Simulation summary

1. Cr3B4 [#71]: PET-OMATPES (a learned potential that was trained on r2SCAN), at its own relaxed structure and not DFT's enthalpy of formation -0.48 eV atom⁻¹ [experiment: formation enthalpy -281.2 kJ/mol, or -0.4163 eV/atom (orthorhombic, 298 K)]
2. monazite-type SrSeO4: SCAN enthalpy of formation -1.87 eV atom⁻¹ [experiment: formation enthalpy -1143 kJ/mol (298 K)]